Computed values

Formula  Space group  Case  Theory  Remark  Equilibrium activation energy of diffusion by Mo vacancies, from its most stable site (Mo-rich) [eV]  Equilibrium activation energy of diffusion by Mo vacancies, from its most stable site (C-rich) [eV]
MoC (molybdenum monocarbide)  P-6m2  W impurity, chemical potentials bounded by the elemental phases or spontaneous vacancy formation, competing compounds not considered  r²SCAN  this method missed its lab check  9.39  8.96